Task: estimate the HISS result for orthorhombic YAuAgAl (Imm2, No. 44).
Answer: calculated band gap 0.00 eV